Calculated properties

formula  space group  case  method  remark  result
RuNi2Cu2Al5  P4mm  -  PET-OMat-S (machine-learned potential)  -  modulus of rigidity (Hill average) 72.15 GPa; Young's modulus E in the Hill approximation 185.8 GPa; C11 200.9 GPa; C12 125.5 GPa; C13 110.0 GPa; C33 219.4 GPa
Sn2Ge3Se2Te3  C2/m  -  PET-OMAD-S (machine-learned potential)  -  modulus of rigidity (Hill average) 29.77 GPa; Young's modulus E in the Hill approximation 74.53 GPa; Poisson's ratio (Hill) 0.252; aggregate compressional wave velocity VP 3.753 km s⁻¹; S-wave velocity of the polycrystalline material 2.161 km s⁻¹; elastic-constant Debye temperature TD 241.3 K
Ba3CaO4  Cmmm  -  rigid-ion Morse (force field)  -  modulus of rigidity (Hill average) 33.84 GPa; Young's modulus E in the Hill approximation 86.65 GPa; Poisson's ratio (Hill) 0.280; aggregate compressional wave velocity VP 4.415 km s⁻¹; S-wave velocity of the polycrystalline material 2.439 km s⁻¹; elastic-constant Debye temperature TD 304.1 K
Ti2NiAs  P2_1/m  -  MACE-MPA-0 (machine-learned potential)  -  modulus of rigidity (Hill average) 52.90 GPa; Young's modulus E in the Hill approximation 140.5 GPa; Poisson's ratio (Hill) 0.328; aggregate compressional wave velocity VP 5.666 km s⁻¹; S-wave velocity of the polycrystalline material 2.866 km s⁻¹; elastic-constant Debye temperature TD 389.7 K
Ru3NiCo3  R3m  -  PET-OMat-S (machine-learned potential)  -  modulus of rigidity (Hill average) 119.4 GPa; Young's modulus E in the Hill approximation 300.9 GPa; C11 404.6 GPa; C12 144.4 GPa; C13 97.18 GPa; C33 397.8 GPa
Ir4CuNi3  P-1  -  MACE-MPA-0 (machine-learned potential)  -  modulus of rigidity (Hill average) 108.7 GPa; Young's modulus E in the Hill approximation 287.5 GPa; highest zone-center phonon frequency of the computed cell 233.6 cm-1; energy difference ΔE with respect to the Fmm2 ordered configuration 1.375 meV per atom; Poisson's ratio (Hill) 0.323; aggregate compressional wave velocity VP 5.073 km s⁻¹
Hf2Ru3Ni4  C2/m  -  PET-OMat-S (machine-learned potential)  -  modulus of rigidity (Hill average) 72.67 GPa; Young's modulus E in the Hill approximation 194.7 GPa; Poisson's ratio (Hill) 0.340; aggregate compressional wave velocity VP 5.090 km s⁻¹; S-wave velocity of the polycrystalline material 2.508 km s⁻¹; elastic-constant Debye temperature TD 345.4 K
TaMo  C2/m  -  EAM (force field)  -  modulus of rigidity (Hill average) 92.11 GPa; Young's modulus E in the Hill approximation 242.9 GPa; Poisson's ratio (Hill) 0.319; aggregate compressional wave velocity VP 5.021 km s⁻¹; S-wave velocity of the polycrystalline material 2.590 km s⁻¹; elastic-constant Debye temperature TD 337.5 K
UPtCu4  F-43m  -  DFT-r2SCAN  -  modulus of rigidity (Hill average) 70.31 GPa; Young's modulus E in the Hill approximation 186.6 GPa; C11 268.5 GPa; C12 135.8 GPa; C44 73.05 GPa
W2Pt3  I4/mmm  -  PET-OMAD-S (machine-learned potential)  -  modulus of rigidity (Hill average) 120.8 GPa; Young's modulus E in the Hill approximation 317.7 GPa; C11 496.3 GPa; C12 140.4 GPa; C13 216.8 GPa; C33 430.8 GPa
Ti4AlGeC2  P-6m2  -  PET-OMat-S (machine-learned potential)  -  modulus of rigidity (Hill average) 109.4 GPa; Young's modulus E in the Hill approximation 261.7 GPa; C11 288.7 GPa; C12 81.86 GPa; C13 63.13 GPa; C33 298.0 GPa
HfZr4In  P4/mmm  -  PET-OMat-S (machine-learned potential)  -  modulus of rigidity (Hill average) 29.85 GPa; Young's modulus E in the Hill approximation 80.23 GPa; C11 125.5 GPa; C12 55.74 GPa; C13 75.62 GPa; C33 106.8 GPa
Ba4Ga6O12S  I-43m  -  SevenNet-l3i5+D3(BJ) (machine-learned potential)  -  modulus of rigidity (Hill average) 18.61 GPa; Young's modulus E in the Hill approximation 51.24 GPa; C11 85.83 GPa; C12 60.58 GPa; C44 24.15 GPa; Poisson's ratio (Hill) 0.376
Y2OS2  P4/nmm  on the lattice of Bi2OS2  r²SCAN+D3(BJ)  -  modulus of rigidity (Hill average) 24.70 GPa; Young's modulus E in the Hill approximation 65.71 GPa; C11 142.7 GPa; C12 28.80 GPa; C13 31.94 GPa
Mg6S5Te  R3  -  PET-OMat-S (machine-learned potential)  -  modulus of rigidity (Hill average) 17.12 GPa; Young's modulus E in the Hill approximation 46.02 GPa; C11 75.14 GPa; C12 41.38 GPa; C13 34.88 GPa; C33 71.14 GPa
ZnHfF6  P-31c  -  DFT-PBEsol  -  modulus of rigidity (Hill average) 26.68 GPa; Young's modulus E in the Hill approximation 58.75 GPa; C11 43.02 GPa; C12 2.98 GPa; C13 16.08 GPa
Hf2VPt  P4/mmm  -  DFT-PBEsol  doubtful: differences from other cells or methods may come from unequal k-meshes, smearings or other settings  modulus of rigidity (Hill average) 59.65 GPa; Young's modulus E in the Hill approximation 160.2 GPa; C11 221.0 GPa; C12 161.2 GPa; C13 130.8 GPa; C33 245.4 GPa
UNi2P2  P4/nmm  -  DFT-PBEsol  -  modulus of rigidity (Hill average) 53.42 GPa; Young's modulus E in the Hill approximation 146.3 GPa; C11 251.6 GPa; C12 159.2 GPa; C13 146.0 GPa; C33 277.9 GPa
InAl3AsSb3  R3m  -  SevenNet-l3i5 (machine-learned potential)  -  modulus of rigidity (Hill average) 17.95 GPa; Young's modulus E in the Hill approximation 47.95 GPa; C11 74.48 GPa; C12 36.13 GPa; C13 33.93 GPa; C33 81.25 GPa
Fe6PtNi  Fm-3m  -  EAM (force field)  -  modulus of rigidity (Hill average) 38.17 GPa; Young's modulus E in the Hill approximation 104.9 GPa; C11 234.5 GPa; C12 52.42 GPa; C13 133.6 GPa; C33 149.0 GPa
SnClI  Pnma  -  DFT (LDA)  -  modulus of rigidity (Hill average) 13.20 GPa; Young's modulus E in the Hill approximation 32.93 GPa; Poisson's ratio (Hill) 0.247
Al2SeS  Cm  -  PET-OMat-S+D3(BJ) (machine-learned potential)  -  modulus of rigidity (Hill average) 14.68 GPa; Young's modulus E in the Hill approximation 36.11 GPa; Poisson's ratio (Hill) 0.230
SrCuO6I  P-31c  -  MACE-MPA-0 (machine-learned potential)  -  modulus of rigidity (Hill average) 34.16 GPa; Young's modulus E in the Hill approximation 89.54 GPa; highest zone-center phonon frequency of the computed cell 626.2 cm-1; energy difference ΔE with respect to the P312 ordered configuration -2.938 meV per atom; Poisson's ratio (Hill) 0.310; aggregate compressional wave velocity VP 5.066 km s⁻¹
ZnCoAl4O8  F-43m  -  PET-OMat-S (machine-learned potential)  -  modulus of rigidity (Hill average) 95.72 GPa; Young's modulus E in the Hill approximation 245.7 GPa; C11 271.0 GPa; C12 148.3 GPa; C44 129.0 GPa; Poisson's ratio (Hill) 0.284